Computed values

Pu2O2S [P-3m1], +0.8% uniaxial strain along [0001]
functional: MACE-MPA-0 (machine-learned potential)
lowest optical phonon at the zone centre (negative if imaginary): 71.31 cm⁻¹

tetragonal Fe₃Pt₁₂Al [P4/mmm], +2.25% equibiaxial strain in (001), other strain components zero
functional: GGA-PBEsol
magnetic moment: 0.30 μB/atom

monoclinic Ti₂CN [C2/m], [100] axis strained uniaxially by +1.5%
functional: CHGNet 0.3.0 (machine-learned potential)
volume: 9.9 Å³/atom

tetragonal CaRhCoP₂ [I-4m2], biaxially strained by +0.75% in the (100) plane
functional: GGA-PBEsol
volume: 14.6 Å³/atom

orthorhombic Mg₂ZrTaN₄ [Imma], Imma site ordering, fraction of unlike pairs = 62%
functional: r2SCAN+SOC
remark: doubtful: it includes the strain energy of another functional's geometry
formation energy: -1.41 eV/atom

cubic NaAu₃TiTe₄ [P-43m]
functional: r²SCAN
formation energy: -0.49 eV/atom

tetragonal ScPt₅Sb [P4/mmm], at a pressure of 3 GPa
functional: HSE06
calculated band gap: 0.00 eV

Ga7As6Sb [R3m]
functional: r²SCAN
volume: 23.6 Å³/atom